{"formula": "a free-standing (001) film of 6 cation layers cut from antipolar orthorhombic (Pbca) HfO2", "case": "indexed on a 10.0 × 5.2 × 5.0 Å cell, bare, doped with 2 N for O and 1 O vacancy per 52 Å² cell, dopants in the outermost cation layer", "xc": "one-shot HSE06 on r2SCAN+rVV10 orbitals and geometries", "remark": "not checked against measurements; the k-mesh can miss a band edge", "depth of the valence band maximum below the vacuum level of the face near the dopants [eV]": 6.43, "ionization potential on the side away from the dopants [eV]": 7.49, "electron affinity (EA) at the face closest to the dopants [eV]": 2.06, "electron affinity (EA) at the face farther from the dopants [eV]": 3.13, "calculated band gap (counting any surface states) [eV]": 4.4}
{"formula": "vacuum-separated Hf0.5Zr0.5O2 (-111) slab containing 5 cation layers and constructed from the monoclinic structure (space group P21/c)", "case": "alternating Hf/Zr layers, NH substituted for O at 4 site(s) per 44 Å² cell on each side", "xc": "r2SCAN+rVV10", "remark": "not checked against measurements; sensitive to the arrangement of H; the k-mesh can miss a band edge", "E_vac − E_VBM averaged over both surfaces [eV]": 4.73, "mean electron affinity of the two faces [eV]": 0.94}